Si substituting for Co at the coincidence interface of Si-terminated CoSi2(111) with Ru(0001), area per antisite 0.86 nm², commensurate at 7:13 surface cells, twist angle of 5.2°, in-plane strains of 2% and 2% in Ru / RPBE (remark: the same calculation in r2SCAN missed its lab check; an idealized interface, with no sites tried inside the Ru; the conductor would break within itself first) / ΔW_sep per antisite (Rice–Wang, antisite on the Ru fracture surface, negative if embrittling) -0.27 eV